DFT results

Task: estimate the r2SCAN+rVV10 result for one Sn atom on free-standing monolayer 1H-MoS2 with a vacancy of one Mo and three of its S neighbours (cut from the upper face) (where it lands from below) (remark: this method missed its lab check).
Answer: height above the sheet's mid-plane -2.70 Å

Q: What does r2SCAN+rVV10 give for one Kr atom on free-standing monolayer h-BN with a ten-atom hole (two fused rings) whose 8 rim atoms each carry one H (the relaxed defect's two sides differ, and one is called the upper, in its physisorption well on the way out below)?
A: The height above the sheet's mid-plane is -2.23 Å, the lateral distance from the defect's centre is 0.28 Å, the Bader charge of Kr is 0.00 e, the shortest distance from the guest Kr to the sheet's H is 3.08 Å, the shortest distance from the guest Kr to the sheet's B is 3.92 Å and the largest displacement of an atom of the sheet is 0.52 Å.